Computed values

bare RuAl(110), surface Ru atom (bonded to 6 Al and 4 Ru, and to O and Ru of the adsorbate; 0.1 Å below the adsorbate-free surface's top heavy atom; one of 2 alike) beside reacted RuO4 (split into O2Ru (on Al and Ru) and 2 × O (on Al and Ru)), coverage 1.00 per nm² by PBEsol ΔSCF on r2SCAN+rVV10 geometries (remark: its lab check passed, but had no case like this; other products may be lower) => Ru 3d5/2 core-level shift with respect to the substrate line 0.33 eV